formula; symmetry; system; method; remark; lattice thermal conductivity at 300 K (perpendicular to c) [W/(m K)]; lattice thermal conductivity at 300 K (along c) [W/(m K)]
4H-SiC; P63mc, No. 186; W_{C} center, 4H, W on the C(h) site, off-center (interstitial–vacancy-like), q = +3, 1 unpaired electron, 1×10²⁰ cm⁻³, no free-carrier scattering; r²SCAN + T-matrix and Boltzmann transport; "this method missed its lab check on dopants that give free carriers; the defect's scattering is probably a little low; leaves out scattering by the defect's spin or reorientation"; 87.3; 82.6